NO/porous graphene (one molecule, free-standing sheet, one C6 ring removed, 6 rim atoms with one H each) (saddle-point configuration for penetration) was studied in r²SCAN+rVV10, where its vertical distance from the center of mass (COM) to the sheet's midplane equals 0.03 Å, its lateral COM distance from the defect centre equals 0.04 Å, its acute angle between the line from the molecule's N to its O and the sheet's normal equals 24 degrees, its net molecular charge (Bader) equals -0.22 e, its d<sub>min</sub>(N_mol–H_sheet) equals 2.02 Å and its d<sub>min</sub>(O_mol–H_sheet) equals 1.99 Å.

Within DD-PBE0 + transition-state theory with r²SCAN prefactors, oxygen vacancy in amorphous In–Ga–Zn–O (In:Ga:Zn = 10:1:1) (177-atom supercell, sample 3) (remark: a learned potential made the glass; not checked against measurements; corrected for the glass's own relaxation) is found to have a log10 of the diffusion pre-exponential factor D<sub>0</sub> in cm²/s, charge state +2, 100 to 400 °C of -0.8.

Within HSE06-D3(BJ)//r²SCAN+rVV10, the reaction Y* + 3 F* + 3 H(Me2amd)(g) → Y vacancy + Y(Me2amd)3(g) + 3 HF(g) (Me2amd = N,N'-dimethylacetamidinate) at a top Y atom (originally bonded to 8 F) on YF<sub>3</sub> (010) (periodic surface cell, 1.66 nm² in area) (remark: r2SCAN+rVV10 missed its lab check on which materials etch) is found to have a total reaction energy per atom removed of 6.84 eV.

Within RPBE//rev-vdW-DF2, the reaction Ni(CH2CHCH2)(Cp)* → Ni(CH2CCH2)(Cp)* + H* on Si-terminated NiSi2(111) precovered with 5.2 H per nm² (slab area 1.15 × 10⁻¹⁴ cm² per cell) (remark: the saddle is mainly another motion than the bond's breaking) is found to have an intrinsic activation energy of the surface step, from the adsorbed reactant of 1.35 eV and an E<sub>TS</sub> relative to the gas-phase reactant of 1.18 eV.

Within r²SCAN, vacancy-compensated Ga-doped Pca2₁ ZrO<sub>2</sub>, Ga on 6.25% of cation sites and vacancies on 1.56% of O sites (coherent with the (111) plane of the polar phase at +2% biaxial strain, in its own most stable orientation, one SQS supercell (Zr<sub>30</sub>Ga<sub>2</sub>O<sub>63</sub>)) (remark: not checked against measurements) is found to have a shortest axis of the pseudocubic unit cell of 5.098 Å, a second-longest pseudocubic lattice parameter of 5.111 Å and a largest of the three pseudocubic cell lengths of 5.325 Å.

A nitrogen vacancy defect complexed with substitutional aluminum on the gallium site in wurtzite gallium nitride (μ<sub>tot</sub>(q = +2) = 1 μB, μ<sub>tot</sub>(q = +1) = 0 μB) was studied in r²SCAN (remark: one charge is never the lowest (negative U); the pair isn't bound at some charges; one charge would lose its carrier to a band; from an extrapolated curve; such values missed their lab check), where its Franck–Condon energy E<sub>FC</sub> in final charge state +2, from the ground-state geometry of initial charge state +1 equals 0.71 eV and its Huang–Rhys factor in charge state +2, starting from the geometry of charge state +1 equals 27.

An In atom (bonded to 5 O; to 6 O without the defect; 3.47 Å from the defect) at interstitial H (charge -1; as a hydroxyl; nearest metals Ga at 2.3 Å, Ga at 2.5 Å, Ga at 2.5 Å, Ga at 2.6 Å and In at 3.0 Å) in amorphous In-Ga-O with In:Ga = 1:2 was studied in r²SCAN (remark: such values missed their lab check, which had only other elements; a learned potential made the glass; metals trap two of the electrons, and in HSE06 such forms are almost never as stable as charge +1; includes a lasting rearrangement of the glass), where its QCC C_Q for In-115 equals -120 MHz and its electric-field-gradient (EFG) asymmetry η equals 0.63.

A sulfur vacancy defect complexed with substitutional carbon on the sulfur site in 2H-tungsten disulfide (2H polytype, at the measured lattice, charge 0, C3v symmetry, local vibrational mode: the highest of 2, 2-fold degenerate) was studied in r²SCAN, where its ν<sub>harm</sub> equals 785 cm-1, its harmonic vibrational wavenumber (fewer displacements, as in the comparison of functionals) equals 787 cm-1 and its harmonic wavenumber ν̃ with the defect's carbon-12 atom replaced by carbon-13 equals 756 cm-1.

Within HSE06-D3(BJ)//r²SCAN+rVV10 with a ωB97M-V cluster correction, the etch step (*Ge)(*GeH)2Ge(OH) + HF(g) → (*GeH)2GeF(OH) + *GeH (HF breaking the Ge-Ge back bond) on hydrogen-terminated germanium (110) with one Ge-H bond per top-layer atom (simulation box with 1.36 nm² in-plane area) (remark: r2SCAN+rVV10 missed its lab check on barriers) is found to have a reaction barrier measured from the adsorbed initial state of 2.04 eV, a ΔE<sub>TS</sub> vs. isolated reactants of 1.53 eV and a back-reaction barrier of 1.54 eV.

A C atom (in C8H10O2Ru; bonded to O and Ru, and to 3 W of the surface; one of 2 alike) of the adsorbed product of the step Ru(dmbd)(CO)3 → Ru(dmbd)(CO)2* + CO* (dmbd = 2,3-dimethylbutadiene) on pristine W(110) (adsorbate coverage of 0.88 per nm²) was studied in PBEsol ΔSCF on r²SCAN+rVV10 geometries (remark: its lab check passed, but had no case like this; the product may have lower forms), where its E<sub>B</sub>(C 1s) (E<sub>F</sub> = 0, calibrated to one experimental line) equals 284.65 eV.

Within r²SCAN molecular dynamics, the recoil ejection of SiF from the surface of (111)-oriented Si slab terminated with one Cl per top atom and then given 2.6 F-for-Cl substitutions per nm² (whole SiF group kicked along the outward surface normal, 3 Si–Si bonds to the surface, group's Si atom 2.06 Å below the topmost atom, 1.15 nm² cell, 0 K) (remark: this method missed its lab check on differences between elements' cohesive energies; the threshold for a recoil of one of its atoms alone could be quite different) is found to have a threshold recoil energy E<sub>th</sub> of 7.38 eV and a ratio of the recoil energy threshold to the removal energy with atoms held fixed of 1.19.

Sr on La's site next to interstitial H in rhombohedral LaAlO3 (R-3c) (charge 0, C1 symmetry, local vibrational mode: the highest of 3, mainly a stretch of O-H) was studied in r²SCAN, where its kinetic energy distribution (KED) fraction for the H atom in the defect equals 0.94, its fraction of the mode's kinetic energy on one O atom 0.98 Å from the defect H atom equals 0.06 and its angle between the c axis and the displacement of the defect H atom equals 49 deg.

Within r²SCAN, diffusion of the pair of substitutional Ru and a vacancy on Rh sites along the Σ5 (310)[001] symmetric tilt grain boundary in CsCl-type RhAl (remark: not checked against measurements) is found to have a migration energy along [001] of 2.57 eV, a migration energy along [1-30] of 4.77 eV, a lowest activation energy for migration along the boundary minus that in the bulk of -1.69 eV and a migration barrier in the easiest direction minus the bulk's, plus the segregation energy of -1.86 eV.

Within harmonic transition-state theory on optB88-vdW//rev-vdW-DF2, the reaction Rh(CH2CHCH2)(CO)2* → Rh(CH2CHCH)(CO)2* + H* on Rh(111) precovered with 6.0 NH per nm² (1.01 nm² cell) (remark: the same calculation in rev-vdW-DF2 missed its lab check on clean surfaces' barriers; the layer rearranges into a higher form than its reference, and a lower one may exist; may be too fast, as any rise to the separated fragments isn't counted) is found to have a log10 k<sub>f</sub>(200 °C) in s⁻¹ of 3.4, a log10 k<sub>f</sub>(300 °C) in s⁻¹ of 5.0, a log10 k<sub>f</sub>(400 °C) in s⁻¹ of 6.2 and a base-10 logarithm of the reaction probability per incident gas molecule at 300 °C, if not blocked by the layer of 0.0.

RuCp2 adsorbed on Ru(0001) precovered with 7.5 CO per nm² (1.59 nm² cell) was studied in r²SCAN+rVV10//rev-vdW-DF2 (remark: the same calculation in rev-vdW-DF2 missed its lab check on clean surfaces), where its E<sub>ad</sub> (negative = bound) equals -1.81 eV and its weakening of adsorption relative to the clean surface (positive if weaker) equals -0.38 eV.

The band of the bend of OH bonded to Al (mixed with the Al-O stretch of OH bonded to Al; 4 modes per cell) at the reacting site before the step O-H* + MoO2Cl2 → O-MoO2Cl* + HCl on AlN(10-10) with all Al on-top sites singly occupied by OH and all N on-top sites by H (computational cell 0.9 nm² in area) was studied in GGA-PBEsol (remark: not checked against measurements), where its infrared intensity per cell for polarization perpendicular to the surface equals 81 km/mol.